DFT results

formula  system  method  remark  result
amorphous Ga-Zn-O with Ga:Zn = 1:1  Ga atom (bonded to 5 O; to 4 O without the defect; 3.78 Å from the defect) at an O vacancy (charge 0; the missing O was bonded to 1 Ga and 3 Zn; nearest metals Zn at 1.5 Å, Ga at 1.7 Å, Zn at 1.8 Å, Zn at 2.5 Å and Ga at 3.3 Å)  r²SCAN  such values missed their lab check; a learned potential made the glass  gallium-71 quadrupolar coupling C_Q -26.4 MHz; asymmetry parameter of the nuclear quadrupole interaction 0.56
Ga2O3 in the amorphous phase  Ga atom (bonded to 4 O; to 5 O without the defect; 3.27 Å from the defect) at an O vacancy (charge +2; the missing O was bonded to 2 Ga; nearest metals Ga at 2.4 Å, Ga at 2.7 Å, Ga at 3.0 Å, Ga at 3.3 Å and Ga at 3.5 Å)  HSE06 on r2SCAN geometries  such values missed their lab check; a learned potential made the glass; the sign means little, as η is near 1  gallium-71 quadrupolar coupling C_Q -21.9 MHz
amorphous In-Ga-Zn oxide (In:Ga:Zn = 3:1:2)  Ga atom (bonded to 4 O; 3.52 Å from the defect) at an O vacancy (charge 0; the missing O was bonded to 1 In and 3 Zn; nearest metals In at 1.7 Å, Zn at 2.0 Å, Zn at 2.3 Å, Zn at 2.5 Å and Zn at 3.4 Å)  r²SCAN  such values missed their lab check; a learned potential made the glass; it may ionize in a larger cell  gallium-71 quadrupolar coupling C_Q 14.3 MHz; asymmetry parameter of the nuclear quadrupole interaction 0.37
amorphous indium gallium zinc oxide with an atomic ratio of In:Ga:Zn = 2:3:1  Ga atom (bonded to 5 O; 3.93 Å from the defect) at an O vacancy holding one H (charge +1; as H on metal; the missing O was bonded to 2 In and 1 Ga; nearest metals Ga at 1.7 Å, In at 2.1 Å, In at 3.3 Å, In at 3.5 Å and Ga at 3.6 Å)  r²SCAN  such values missed their lab check; a learned potential made the glass  gallium-71 quadrupolar coupling C_Q 14.1 MHz; asymmetry parameter of the nuclear quadrupole interaction 0.34